DFT results

With SevenNet-l3i5 (machine-learned potential), we obtain for monoclinic Au2Ag3Pd3In2 (Pm) a volume of 18.1 Å³ per atom. Calculations on orthorhombic SnSiO4 (Cmmm) with DFT (PBEsol) yield a volume of 10.0 Å³ per atom. Calculations on trigonal InGaP2 (P3m1) with r2SCAN+D3(BJ) yield a volume of 22.7 Å³ per atom. With DFT (PBEsol), we obtain for cubic Li4BrCl3 (Pm-3m) a volume of 17.2 Å³ per atom.